Simulation summary

Q: What does optB88-vdW give for the point defect V<sub>Nb</sub> (q = 0) in rock-salt NbC (54-atom supercell, Nb-rich conditions) (remark: doubtful: it includes the strain energy of another functional's geometry)?
A: The E<sub>f</sub> is 4.05 eV.

Q: What does DFT (LDA) give for a two-dimensional (2D) nanosheet of δ-GaSe (2 layers thick)?
A: The electron affinity χ is 4.16 eV.
In experiments on GaSe (phase not stated), the electron affinity is 3.35 eV.